Simulation summary

[RPBE on r2SCAN geometries] pristine Si(100) in the p(2×2) buckled-dimer reconstruction after an uptake of 5.1 HCl nm⁻², recoil ejection of Cl from the surface, kick along the outward normal to the Cl atom, which has 1 Cl-Si bond to the surface and is outermost, 1.18 nm² cell at 0 K (remark: the same calculation in r2SCAN missed its lab check on differences between elements' cohesive energies): energy cost of removing a neutral chlorine atom with all atomic positions fixed = 3.93 eV